ScGaAl2O6 (space group R3) by SevenNet-0 (machine-learned potential) → formation energy -2.84 eV per atom
Ag2Cu3AuSn2 (space group Pm) by DFT (r2SCAN) (remark: doubtful: it includes the strain energy of another functional's geometry) → formation energy 0.07 eV per atom
Sn2GeSiO6 (space group No. 146) by DFT-PBEsol → formation energy -1.90 eV per atom
Sn2NF4Br (space group Pmmm) by DFT-PBEsol → formation energy -1.15 eV per atom
Al4WTi (space group No. 38) by DFT-PBEsol (remark: doubtful: it includes the strain energy of another functional's geometry) → formation energy -0.21 eV per atom
Ag2ClBr (space group P4/mmm) by DFT-PBE → formation energy -0.25 eV per atom
AlGaIn2As4 (space group No. 82) by rev-vdW-DF2 → formation energy -0.30 eV per atom
Hg2Ca3 (space group No. 127) by PET-OMAD-S (machine-learned potential) → formation energy -0.52 eV per atom [measured: formation enthalpy = -239 kJ/mol (298 K, Knudsen effusion mass spectrometry)]
BeLiAgS2 (space group No. 119) by PW91 (remark: doubtful: it includes the strain energy of another functional's geometry) → formation energy -0.57 eV per atom
delta-ZrH2 (space group Fm-3m) by DFT-PBE → formation energy -0.58 eV per atom [measured: ZrH2 (I4/mmm): formation enthalpy = -40.4 kcal/mol, or -0.584 eV/atom (single crystal, 298.15 K)]
Ti2HfBa3O9 (space group No. 38) by SevenNet-l3i5 (machine-learned potential) → formation energy -3.19 eV per atom
Ga4TeSe3 (space group No. 156) by PBE+D3(BJ) → formation energy -0.47 eV per atom
Nb5Si3 (space group No. 140) by PET-OMat-S (machine-learned potential) → formation energy -0.67 eV per atom [measured: formation enthalpy = -452.2 kJ/mol]
In4N3P (space group No. 156) by DFT (r2SCAN) → formation energy -0.03 eV per atom
NiFeTiO5 (space group Amm2) by DFT-PBEsol → formation energy -1.76 eV per atom
Au3InBi4 (space group P-3m1) by DFT-PBEsol → formation energy -0.02 eV per atom
Ni3PtSiGe3 (space group No. 6) by DFT (r2SCAN) (remark: doubtful: it includes the strain energy of another functional's geometry) → formation energy -0.37 eV per atom
K2TaNbS6 (space group Pmm2) by SevenNet-0 (machine-learned potential) (remark: doubtful: it relaxed to a cell whose proportions differ from the given one's by over 8%) → formation energy -1.04 eV per atom
HfPbH6 (space group No. 166) by DFT-PBE → formation energy 0.12 eV per atom
IrFe4Sc3C2 (space group No. 127) by DFT-PBE → formation energy -0.13 eV per atom
ZrNb5N6 (space group Cmmm) by SevenNet-0 (machine-learned potential) → formation energy -1.09 eV per atom
GaIn5N6 (space group No. 157) by DFT-PBEsol (remark: doubtful: it includes the strain energy of another functional's geometry) → formation energy -0.22 eV per atom
InGa3 (space group P63/mmc) by DFT-PBEsol (remark: doubtful: it includes the strain energy of another functional's geometry) → formation energy 0.06 eV per atom
NbTiSr2Se6 (space group No. 123) by DFT-PBE → formation energy -1.18 eV per atom